Q: What does MACE-MPA-0 (machine-learned potential) give for TiTaNbC3 (Imm2) (remark: without LO-TO splitting)?
A: The highest optical phonon frequency at Γ is 660 1/cm.

Q: What does SevenNet-l3i5 (machine-learned potential) give for the Al(i)× defect in AlCl3 (R-3c) (Cl-rich limit, 32-atom supercell)?
A: The defect formation enthalpy ΔH_f is 7.49 eV.